PBEsol ΔSCF on r2SCAN+rVV10 geometries predicts that a surface Ti atom (bonded to 4 O, and to O of the adsorbate; 1.5 Å below the adsorbate-free surface's top heavy atom) beside reacted MeCHO (turned into C2H5O2 (with OH from the slab, on Ti)) on hydroxylated anatase TiO2 (001) facet with 4.7 singly coordinated OH groups per nm² (adsorbate coverage of 0.78 per nm²) (remark: the real surface's full reconstruction is left out; its calibration, in a metal, may not carry over; other products may be lower; less sure for a transition metal in a compound) has a Ti 2p3/2 core ionization energy (relative to the vacuum level of the surface with no adsorbate, calibrated using one experimental peak) of 462.69 eV.
LC-ωPBE-D3(BJ)/SMD//B3LYP-D4 predicts that the Zn-O bond-breaking reaction between HF and Zn(OH)(H2O)2-OSn(OH)3 in water (model cluster for oxides of In, Ga, Zn or Sn, including IGZO and ITO) (pathway with the entering group first bound to the metal, at 1 M etchant with 3 more explicit waters) (remark: this method missed its lab check; includes the metal's uptake of water; the metal may hold too few waters; forms with a further bridge, which can be much lower, were left out) has a ΔG of the reactant complex vs. separated reactants (25 °C) of -109.3 kJ mol⁻¹, a free energy of the Zn–F bond-forming transition state TS1 relative to the isolated reactants at 25 °C of -97.4 kJ mol⁻¹, a ΔG of TS2 vs. separated reactants (Zn–O cleavage, 25 °C) of -71.2 kJ mol⁻¹ and a G_rel of the product complex (25 °C, reference: infinitely separated reactants) of -93.3 kJ mol⁻¹.
HISS + transition-state theory with a kT/h prefactor predicts that a native N atom near the interface of Si4O5N2 on Si(001) (0.1 Å into the amorphous Si4O5N2 from interface 2, total charge +1, reaction: H in a bond of the channel → H on the interface's N) (remark: one path at one site in one model; not checked against measurements) has a log10(k_rev/s⁻¹) with zero-point energy correction at 125 °C of -12.3 and a log10(k_rev/s⁻¹) with zero-point energy correction at 400 °C of -1.8.
ωB97X-D3(BJ) gives the product complex for the gas-phase ligand-exchange reaction TiF4 + Ga(CH3)3 → Ti(CH3)F3 + Ga(CH3)2F (multiplicity = 1) an interatomic distance R(Ti-F) for the bond cleaved during the reaction of 2.01 Å, a Mayer bond order of the reaction's scissile Ti–F bond of 0.45, an interatomic distance R(Ga-C) for the bond cleaved during the reaction of 4.11 Å, a Mayer bond order of the reaction's scissile Ga–C bond of 0.00, a Ti–C separation for the bond created by the reaction of 2.03 Å and a titanium-carbon bond order from Mayer analysis for the bond that the reaction forms of 1.19.